Formula	Symmetry	System	Method	Result
tetragonal Hf4Fe3Rh	P4/mmm, tetragonal	-	r2SCAN	C33 261.5 GPa; C44 66.80 GPa; largest on-site spin moment 1.110 Bohr magnetons; Poisson's ratio (Hill) 0.309; polycrystalline P-wave velocity 4.494 km/s; transverse elastic wave velocity in the polycrystal 2.365 km/s
tetragonal CsHBr2	I4/mcm, tetragonal	-	SG4	C33 13.06 GPa; C44 4.04 GPa; Poisson's ratio (Hill) 0.282; polycrystalline P-wave velocity 2.032 km/s; transverse elastic wave velocity in the polycrystal 1.120 km/s; elastic Debye temperature θD 113.7 K
tetragonal CaAuP	I-4m2, tetragonal	-	r2SCAN	C33 163.6 GPa; C44 23.16 GPa; Poisson's ratio (Hill) 0.340; polycrystalline P-wave velocity 4.126 km/s; transverse elastic wave velocity in the polycrystal 2.032 km/s; elastic Debye temperature θD 245.2 K
tetragonal CsSrBi	P4/nmm, tetragonal	-	PBEsol	C33 24.51 GPa; C44 4.84 GPa; optical transition energy (median) 2.935 eV; Poisson's ratio (Hill) 0.287; polycrystalline P-wave velocity 2.238 km/s; transverse elastic wave velocity in the polycrystal 1.224 km/s
KTcCl6	R-3m	-	PBEsol	C33 35.23 GPa; C44 7.27 GPa; Poisson's ratio (Hill) 0.381; polycrystalline P-wave velocity 2.715 km/s; transverse elastic wave velocity in the polycrystal 1.190 km/s; elastic Debye temperature θD 136.8 K
trigonal MgAs2O6	P-31m, trigonal	-	PBEsol+D3	C33 173.1 GPa; C44 61.93 GPa; Poisson's ratio (Hill) 0.254; polycrystalline P-wave velocity 7.170 km/s; transverse elastic wave velocity in the polycrystal 4.115 km/s; elastic Debye temperature θD 628.5 K
tetragonal Na2TiWN4	I-4, tetragonal	-	r2SCAN	C33 96.90 GPa; C44 48.67 GPa; Poisson's ratio (Hill) 0.282; polycrystalline P-wave velocity 5.167 km/s; transverse elastic wave velocity in the polycrystal 2.846 km/s; elastic Debye temperature θD 385.2 K
rhombohedral Sc6MoO12	R-3, rhombohedral	-	r2SCAN	C33 323.1 GPa; C44 97.78 GPa; Poisson's ratio (Hill) 0.306; polycrystalline P-wave velocity 8.137 km/s; transverse elastic wave velocity in the polycrystal 4.304 km/s; elastic Debye temperature θD 638.3 K
tetragonal Cu2NiAl3	P4/mmm, tetragonal	-	optPBE-vdW	C33 144.5 GPa; C44 91.56 GPa; Poisson's ratio (Hill) 0.369; polycrystalline P-wave velocity 5.457 km/s; transverse elastic wave velocity in the polycrystal 2.483 km/s; elastic Debye temperature θD 354.3 K
tetragonal NbNi2Al5	I4/mmm, tetragonal	-	r2SCAN	C33 245.8 GPa; C44 114.0 GPa; Poisson's ratio (Hill) 0.232; polycrystalline P-wave velocity 7.321 km/s; transverse elastic wave velocity in the polycrystal 4.327 km/s; elastic Debye temperature θD 595.1 K
tetragonal SrWO4	I41/amd, tetragonal	on the lattice of BaWO4	PBEsol	C33 81.19 GPa; C44 16.69 GPa; Poisson's ratio (Hill) 0.261; polycrystalline P-wave velocity 3.256 km/s; transverse elastic wave velocity in the polycrystal 1.853 km/s; elastic Debye temperature θD 230.0 K
hexagonal ScPd6Sn2	P-62m, hexagonal	-	PBEsol	C33 166.0 GPa; C44 43.02 GPa; Poisson's ratio (Hill) 0.362; polycrystalline P-wave velocity 4.514 km/s; transverse elastic wave velocity in the polycrystal 2.101 km/s; elastic Debye temperature θD 277.3 K